First-principles data

compound; system; functional; remark; result
Ru(CO)₃ + H channel of gas-phase RuH(CO)₃ dissociation; -; r2SCAN-D4//ωB97X-D3(BJ); not checked against measurements; dissociation energy at 0 K 2.58 eV
diffusion of the Al vacancy along the coincidence interface of RuAl(110) with Ta-terminated WC-type TaN(0001); matched at 6:10 surface cells, rotated by 24.7°, TaN strained by 1.6% and -0.5%; RPBE; "the same calculation in r2SCAN missed its lab check; an idealized interface; not relaxed in its magnetic state"; energy change on moving the defect from bulk RuAl to the boundary (negative if energetically favourable) -1.07 eV